Formula	Space group	System	Functional	Remark	Result
BeCd₃S₄	P4̄3m	+0.5% biaxial strain in the (001) plane	MACE-MPA-0+D3(BJ) (machine-learned potential)	-	cell volume per atom 22 Å3/atom
Al₃GaTiO₈	Cm	-	SevenNet-0 (machine-learned potential)	-	formation energy per atom -2.8 eV per atom
In₃AsS₃	Cm	-	DFT-PBEsol	without LO-TO splitting	highest Γ-point phonon frequency 335 cm-1
PdAuPtSn2	P3m1	-	DFT (LDA)	-	lowest zone-centre optic mode frequency (negative when imaginary) 55.08 cm-1